Computed values

Calculations on a Ga atom (neighbours O at 1.85, 1.85 and 1.89 Å; nearest metal Ga at 2.82 Å; 1.41 Å from the defect) with the most spin in its sphere at an O vacancy with one H 2.9 Å away (charge 0; as H on metal; the missing O was bonded to 3 Ga; the metals nearest to the vacant site are Ga at 1.4 Å, Ga at 1.8 Å, Ga at 2.6 Å, Ga at 3.4 Å and Ga at 3.5 Å) in Ga₂O₃ in the amorphous phase with HSE06 on r²SCAN geometries (remark: not checked against measurements; a learned potential made the glass; this method's Ga and In couplings were 30 to 70% too small in two measured radicals; the isotropic part lacks core polarization; this form is never the stable one in HSE06) yield an isotropic ⁶⁹Ga hyperfine coupling of 2190 MHz, a principal ⁶⁹Ga hyperfine value (smallest in size) of 2117 MHz, a principal ⁶⁹Ga hyperfine value (middle in size) of 2122 MHz and a principal ⁶⁹Ga hyperfine value (largest in size) of 2332 MHz.